heavily doped InGaZnO$_4$ (R3m) in which 3.1×10²¹ yttrium atoms per cm³ replace 25% of the indium atoms (crystal with separate Ga and Zn layers, neutral dopants in a periodic supercell, undoped r2SCAN lattice parameters, without SOC) was studied in HSE06 on r²SCAN geometries (remark: not checked against measurements), where its valence-band shift ΔE$_v$ relative to the undoped crystal, aligned at the host cores equals -0.025 eV, its spectral weight retained by the valence band edge equals 98 %, its Y character at the top of the valence band equals 0.3 %, its CBM energy of the doped crystal relative to the pristine CBM, after alignment at the host cores equals 0.295 eV, its remaining spectral weight at the bottom of the conduction band equals 91 % and its Y character at the bottom of the conduction band equals 1.8 %.
polar orthorhombic (Pca21) HfO2 with Gd on 12.5% of the cation sites and compensating vacancies on 3.12% of the O sites (stress-free, one quasi-random Hf28Gd4O62 cell) was studied in r²SCAN+rVV10, where its V/N$_{cation}$ equals 34.06 Å^3 and its mean polar shift of the anions from ideal fluorite positions equals 0.244 Å.
Within r²SCAN ΔSCF on r²SCAN+rVV10 geometries, a Si atom (in ClHSi; bonded to H and Cl, and to N of the surface) of the adsorbed product of the step N-SiH2Cl* + H → N-SiHCl* + H2 (earlier: SiH2Cl2 binds at N-H and loses Cl as HCl) on β-Si3N4(0001) with 6.0 NH2 and 6.0 NH per nm² (coverage 0.67 per nm²) (remark: not checked against measurements; the product may have lower forms; less sure, as electrons probably drifted into a level that the hole pulls down) is found to have a Si 2p3/2 core-level shift (CLS) referenced to Si with 2 H and 2 Cl neighbors in the free SiH$_2$Cl$_2$ molecule of -3.39 eV and a Si 2p3/2 final-state shift with respect to Si bonded to 2 H and 2 Cl in the free SiH$_2$Cl$_2$ molecule of -1.68 eV.
The etch step (*Si)2(*SiH)GeF + HF(g) + H2O(g) → (*Si)2GeF2 + *SiH2 + H2O(g) (HF breaking the Ge-Si dimer bond, with H2O as the proton's relay) on Si0.5Ge0.5(100)-(2×1), with one H on each dimer atom (at a site where one Ge atom starts bonded to F at 1.76, Si at 2.40, Si at 2.41, Si at 2.45 Å, 1.22 nm² cell) was studied in transition-state theory on RPBE//r²SCAN+rVV10 (remark: r2SCAN+rVV10 missed its lab check on barriers; one random arrangement of the alloy), where its base-10 logarithm of the forward rate constant in s⁻¹ at 25 °C, with the adsorbed state as the initial state equals -17.3, its base-10 logarithm of the forward rate constant in s⁻¹ at 250 °C, with the adsorbed state as the initial state equals -4.9 and its base-10 logarithm of the forward rate constant in s⁻¹ at 600 °C, with the adsorbed state as the initial state equals 1.7.